Q: What does r2SCAN give for Sb3S2 [R-3m]?
A: The energy of formation is -0.07 eV/atom.

Task: estimate the SevenNet-0+D3(BJ) (machine-learned potential) result for La2AgAuO4 [P2] (superlattice period 2 + 2).
Answer: energy of formation -2.22 eV/atom

Q: What does WC give for MoWB [P4/mbm] (superlattice period 1 + 1) (remark: doubtful: it includes the strain energy of another functional's geometry)?
A: The energy of formation is -0.33 eV/atom.

Task: estimate the PET-MAD-S 1.6 (machine-learned potential) result for Pt2Ag5Au5 [Pmmm] (1 + 1 superlattice).
Answer: energy of formation -0.03 eV/atom

Q: What does SCAN give for FeIr3 [Pm-3m] (remark: not the ground state; doubtful: it includes the strain energy of another functional's geometry)?
A: The energy of formation is 0.06 eV/atom.

Task: estimate the PET-OMat-S (machine-learned potential) result for Nb2MoCu [P4/mmm].
Answer: energy of formation 0.02 eV/atom

Q: What does PET-OMat-S (machine-learned potential) give for Fe4MnCoPt2 [P-6m2] (superlattice period 1 + 1)?
A: The energy of formation is 0.02 eV/atom.

Q: What does LDA give for NiPtCu6 [I4mm] (superlattice period 1 + 1) (remark: doubtful: it includes the strain energy of another functional's geometry)?
A: The energy of formation is -0.04 eV/atom.

Task: estimate the SevenNet-l3i5 (machine-learned potential) result for LaLuK2F8 [P4/mmm] (superlattice period 2 + 2).
Answer: energy of formation -3.75 eV/atom

Q: What does r2SCAN give for RbK2Cu3P2 [R-3m]?
A: The energy of formation is -0.42 eV/atom.

Q: What does r2SCAN+SOC give for Sc3CuPt [P2/c] (superlattice period 2 + 2)?
A: The energy of formation is -0.64 eV/atom.

Task: estimate the r2SCAN+D3(BJ) result for Ca2Ga4SnGe [Cmmm] (remark: doubtful: it includes the strain energy of another functional's geometry).
Answer: energy of formation -0.30 eV/atom